DFT results

Task: estimate the PBE+D3 result for PbSiN2 [P3m1].
Answer: hole eff. mass (directional harmonic avg.) 0.426 m_0

Q: What does PBE+D3(BJ) give for a two-dimensional crystal of WSSe [P-3m1] (3 ML)?
A: The hole eff. mass (directional harmonic avg.) is 0.680 m_0.

Q: What does GGA-PBEsol give for Sc2Al3In3O12 [R3] (remark: doubtful)?
A: The hole eff. mass (directional harmonic avg.) is 3.663 m_0.

Task: estimate the RPBE result for Tl3AsSe2S [Cm].
Answer: hole eff. mass (directional harmonic avg.) 0.317 m_0

Task: estimate the LDA result for a two-dimensional crystal of epsilon-InSe (3 ML).
Answer: hole eff. mass (directional harmonic avg.) 1.467 m_0

Q: What does GGA-PBE give for SnHfZn4O8 [F-43m] (remark: doubtful)?
A: The hole eff. mass (directional harmonic avg.) is 1.772 m_0.

Task: estimate the r²SCAN result for Cd2BaCTe [P3m1] (remark: doubtful: the gap is so narrow that the bands may be inverted).
Answer: hole eff. mass (directional harmonic avg.) 0.117 m_0

Task: estimate the LDA+U result for a sheet of CdMnCl4 [C2/m] (1 layer) (remark: doubtful).
Answer: hole eff. mass (directional harmonic avg.) 1.121 m_0

Task: estimate the PW91 result for AgKCsSbCl6 [F-43m].
Answer: hole eff. mass (directional harmonic avg.) 0.422 m_0

Task: estimate the GGA-PBE result for CrAgK3SeO8 [P3m1] (remark: doubtful).
Answer: hole eff. mass (directional harmonic avg.) 7.764 m_0

Task: estimate the PBE+D3(BJ) result for 4H-SnS2 [P63mc].
Answer: hole eff. mass (directional harmonic avg.) 0.756 m_0

Task: estimate the GGA-PBEsol result for CsKAgBiI5Br [Imm2].
Answer: hole eff. mass (directional harmonic avg.) 0.307 m_0

Q: What does LDA give for W2CdZn5N8 [P1]?
A: The hole eff. mass (directional harmonic avg.) is 1.416 m_0.

Task: estimate the rev-vdW-DF2 result for Al3In2Sb5 [Imm2].
Answer: hole eff. mass (directional harmonic avg.) 0.292 m_0

Task: estimate the PBE+D3(BJ) result for GaIn3Se4 [Pm].
Answer: hole eff. mass (directional harmonic avg.) 0.115 m_0

Q: What does GGA-PBE give for Pb2SnCs3Br9 [P-3m1]?
A: The hole eff. mass (directional harmonic avg.) is 0.143 m_0 and the ω_max(Γ) of the simulation cell is 156.8 cm^-1.